DFT results

r2SCAN run on MgSc3Pt2 (P4/mmm), on the lattice of MgSc3Ni2 finished: average nearest-neighbour interatomic distance = 2.827 Å, ⟨dNN⟩ (Pt site, 8-fold coordination) = 2.789 Å
r2SCAN run on YRh2P2 (P4/nmm, no. 129), under uniaxial strain of +2% in the [001] direction, other dimensions fixed finished: average nearest-neighbour interatomic distance = 2.518 Å, min. P–1NN distance = 2.328 Å, longest P bond length in the first coordination shell = 2.455 Å
r2SCAN run on Ti4VAl3 (I4/mmm, no. 139), same cell size and shape as Ti4VGa3 finished: average nearest-neighbour interatomic distance = 2.686 Å, average Al-site bond length (first coordination sphere) = 2.859 Å
r2SCAN run on Sr2Au4AgSn3 (P-4m2, no. 115), +2% biaxial (001) strain at constant perpendicular cell length finished: average nearest-neighbour interatomic distance = 2.917 Å, min. Ag–1NN distance = 2.785 Å, longest Ag bond length in the first coordination shell = 2.785 Å